r2SCAN gives interstitial H in a-InGaZnO4 at a reduced density of 5.53 g/cm³ (168-atom sample no. 3, Fermi level at the conduction band minimum, against ½H2) (remark: a learned potential made the glass; the activation energy is too high, to judge by measurements) a lowest formation energy plus long-range migration barrier (charge +1) of 0.09 eV.